DFT results

Task: estimate the r2SCAN result for the Si_{B}–O_{N} center in hexagonal boron nitride (defect charge -2, lattice constants taken from experiment) (remark: such values missed their lab check).
Answer: initial-state N 1s core-level shift ΔE_B with respect to the perfect crystal for the atom at 1.8 Å from the defect centre -1.73 eV, initial-state N 1s core-level shift ΔE_B with respect to the perfect crystal for the atom at 2.2 Å from the defect centre -1.83 eV, initial-state N 1s core-level shift ΔE_B with respect to the perfect crystal for the atom at 2.5 Å from the defect centre -1.49 eV, initial-state N 1s core-level shift ΔE_B with respect to the perfect crystal for the atom at 3.0 Å from the defect centre -1.36 eV, initial-state N 1s core-level shift ΔE_B with respect to the perfect crystal for the atom at 3.2 Å from the defect centre -2.04 eV and initial-state N 1s core-level shift ΔE_B with respect to the perfect crystal for the atom at 3.6 Å from the defect centre -2.09 eV